Simulation summary

formula; symmetry; case; functional; result
α-MoMnO₄; -; (110) slab, top layer O, then O and Mn₂O₄; r2SCAN+U; outer atoms move out from slab middle (O) -0.12 Å
SrO₂H₂; No. 62; (001) slab, top layer OH, then H, O and Sr; DFT (r2SCAN); "outer atoms move out from slab middle (O) -0.23 Å; outer atoms move out from slab middle (H) 0.69 Å"
half-Heusler ScPtSb; F-43m; (100) surface, ending in half a plane of Pt over ScSb; DFT (r2SCAN); outer atoms move out from slab middle (Pt) -0.48 Å
CsBa2Cr2F11; I4/mmm; (101) surface, ending in half a plane of Cs over 2 F; r2SCAN+U; outer atoms move out from slab middle (Cs) -0.47 Å